First-principles data

* hydroxylated α-Al$_{2}$O$_{3}$(0001) slab carrying 15.3 bridging OH groups per square nanometer of surface, O atom (in C4H10O2Si; bonded to C and Si; accepting an H bond from O; one of 2 alike) of the adsorbed product of the step O-H* + O-Si(OEt)3* → (O)2Si(OEt)2* + EtOH (earlier: Si(OEt)4 binds at O-H and loses OEt as EtOH), adsorbate coverage of 0.73 per nm²: r2SCAN ΔSCF on r2SCAN+rVV10 geometries (remark: its lab check passed, but had no case like this; the product may have lower forms) O 1s BE (vs. E$_{vac}$ of the adsorbate-free surface, one-point calibration to experiment) 536.65 eV, O 1s CLS relative to the substrate component 2.41 eV, initial-state component of the O 1s binding energy shift with respect to the substrate line 1.79 eV, O 1s final-state shift vs. the substrate line 0.62 eV
* the reaction HI* → H* + I* on Ni-terminated δ-Ni2Si(100) (axes b < a < c) precovered with 6.7 I per nm², 1.05 nm² cell: r2SCAN+rVV10//rev-vdW-DF2 (remark: the same calculation in rev-vdW-DF2 missed its lab check on clean surfaces' barriers; the barrier may be too high, as the path starts above the reactants' lowest state; the saddle is mainly another motion than the bond's breaking) reaction barrier measured from the adsorbed reactant 0.10 eV, activation energy of the reverse reaction from the separately adsorbed products 1.11 eV
* W_Hf near the interface of monolayer WS$_{2}$ capped with amorphous HfO$_{2}$, 2.2 Å from interface 1 in a-HfO$_{2}$, coordinated by 7 O: HSE06+D3(BJ) (remark: one site in one model; one charge is only metastable; the defect moves or rebonds away from this site; not converged with the cell's size; its depth differs with its charge; this method missed its lab check) thermodynamic charge-state transition energy (+1/-1) measured from the valence band top of amorphous HfO$_{2}$ 3.44 eV, trap level (+1/-1) below E$_{C}$ of a-HfO$_{2}$ 2.12 eV
* HfZrO4 (space group Pc), C on O's site next to Sc on Hf's site, polar orthorhombic phase, Hf and Zr in alternate (001) planes, charge 0, spin 1/2, on the O site with 2 Hf and 1 Zr at a mean 2.11 Å, about C1 symmetry: DD-PBE0 on HSE06 geometries (remark: this charge is never the stable one) summed spin population Σρ(C) 0.60 electrons, summed spin population Σρ(Hf) 0.09 electrons, summed spin population Σρ(O) 0.24 electrons, summed spin population Σρ(Sc) 0.01 electrons, summed spin population Σρ(Zr) 0.07 electrons
* surface reaction SiH$_{4}$_ads → SiH$_{3}$_ads + H_ads on Ru(10$\bar{1}$5) with 5.9 × 10¹⁴ cm⁻² of preadsorbed Si, periodic surface cell of 1.35 square nanometres: rev-vdW-DF2 (remark: this method missed its lab check on clean surfaces' barriers; no saddle was found on the path) peak energy of the proposed pathway relative to the adsorbed products at infinite separation 1.10 eV, peak energy of the proposed reaction pathway with respect to the gaseous reactant -1.93 eV
* wurtzite ZnO with Ca on 8.33% of the cation sites, (0001) film at +3% biaxial strain, one quasi-random Zn44Ca4O48 cell, lowest unconstrained path found for polarization reversal in 48 formula units: r2SCAN+rVV10 volume per cation at the transition state 24.59 Å^3, c/a ratio at the saddle point 1.485, computed E$_{g}$ (at the transition state) 1.49 eV
* cubic RuSi (space group Pm$\bar{3}$m), Re impurity, element-rich limits at μ$_{i}$ = μ$_{i}$(pure element) or where a vacancy formation energy reaches zero, other compounds neglected: optB86b-vdW on r2SCAN geometries (remark: the same calculation in r2SCAN missed its lab check) equilibrium E$_{a}$ for Ru-vacancy-assisted diffusion from the ground-state site, Ru-rich 5.59 eV, equilibrium activation energy for diffusion by the Ru vacancy mechanism, relative to its most stable site (Si-rich limit) 4.99 eV
* bulk solid phase of BaF$_{2}$ (space group Fm-3m), etch reaction BaF2(s) + 2 CO(g) → BaF2(CO)2(g): HSE06-D3(BJ)//r2SCAN+rVV10 (remark: only r2SCAN+rVV10 has a lab check's verdict) overall reaction energy per atom removed 3.59 eV